{"compound": "Ta2NbGe6", "space_group": "#21", "system": "(001) slab, 13.6 Å thick layer", "method": "DFT-PBEsol", "remark": "doubtful: it includes the strain energy of another functional's geometry", "surface energy [J/m²]": 2.05}
{"compound": "ilmenite-type cadmium metastannate", "system": "(0001) slab, 5.0 Å thick layer", "method": "DFT-PBE", "remark": "doubtful: it includes the strain energy of another functional's geometry", "surface energy [J/m²]": 0.49}
{"compound": "MgZnO2", "space_group": "#8", "system": "(010) slab, 6.5 Å thick layer", "method": "DFT (LDA)", "remark": "doubtful: it includes the strain energy of another functional's geometry", "surface energy [J/m²]": 1.43}
{"compound": "W2MoSi6", "space_group": "#12", "system": "(100) slab, 7.8 Å thick layer", "method": "DFT (r2SCAN)", "surface energy [J/m²]": 2.56}
{"compound": "FeB-type TiSi", "space_group": "Pnma", "system": "(100) surface, 12.9 Å film", "method": "rVV10", "remark": "doubtful: it includes the strain energy of another functional's geometry", "surface energy [J/m²]": 2.54}
{"compound": "ZnTe (zinc telluride)", "space_group": "#216", "system": "(110) slab, 10.9 Å thick layer", "method": "WC", "remark": "doubtful: it includes the strain energy of another functional's geometry", "surface energy [J/m²]": 0.40, "expt.": "surface energy 0.56 J/m² ((110) face, fracture energy, fracture experiments)"}
{"compound": "ZnS", "space_group": "R3m", "system": "(11-20) surface, 7.7 Å film", "method": "DFT-PBE", "surface energy [J/m²]": 0.38}
{"compound": "rock salt titanium nitride", "space_group": "#225", "system": "(001) slab, 16.8 Å thick layer", "method": "DFT-PBEsol", "surface energy [J/m²]": 1.46}
{"compound": "ThCo2Si2", "space_group": "#139", "system": "(100) slab, 8.0 Å thick layer", "method": "MACE-MPA-0 (machine-learned potential)", "surface energy [J/m²]": 1.71}
{"compound": "InAl3AsBi3", "space_group": "Cm", "system": "(010) surface, 8.9 Å film", "method": "DFT-PBEsol", "surface energy [J/m²]": 0.40}
{"compound": "MoIr", "space_group": "#187", "system": "(11-20) slab, 6.8 Å thick layer", "method": "PET-OMAD-S (machine-learned potential)", "surface energy [J/m²]": 3.08}
{"compound": "PbCdSSe", "space_group": "#160", "system": "(11-20) slab, 8.0 Å thick layer", "method": "SevenNet-0 (machine-learned potential)", "surface energy [J/m²]": 0.08}